DFT results

Within HSE06 hybrid DFT, Zn3HgS4 (space group Amm2) (Imm2 ordering) is found to have an atomic volume of 21 Å^3/atom.
hcp Al (strained +3.6% in shear between [0001] and [11-20]) was studied in HSEsol, where its D(E) averaged from about 0.2 eV below to about 0.2 eV above EF equals 0.357 states/eV per atom and its average electron speed at the Fermi level equals 16.34 10⁵ m/s.
Ga2Ni4La2Ca (space group C2/m) was studied in MACE-MPA-0 (machine-learned potential), where its atomic volume equals 20 Å^3/atom.
Within r2SCAN meta-GGA, AgPd8 (space group I4/mmm) (+3.6% (001) biaxial strain, out-of-plane dimension fixed) is found to have a D(E) averaged from about 0.2 eV below to about 0.2 eV above EF of 1.843 states/eV per atom, a strain energy of 39.88 meV per atom and an average in-plane normal stress (+ tensile, − compressive) of 10.40 GPa.
Within r2SCAN meta-GGA, Nb4HfC5 (space group R-3m) is found to have a D(E) averaged from about 0.2 eV below to about 0.2 eV above EF of 0.264 states/eV per atom.
MoTa2W5 (space group Pm) was studied in MACE-MPA-0 (machine-learned potential), where its atomic volume equals 16 Å^3/atom.
Y2Ba2O5 (space group C2/m) was studied in vdW-DF2, where its calculated Eg equals 3.0 eV.
Within LDA (VWN), cubic NaTaO3 (space group Pm-3m) is found to have a calculated Eg (direct) of 2.958 eV. Experiment gives NaTaO3 (orthorhombic perovskite, Pnma) a band gap of 4.0 eV.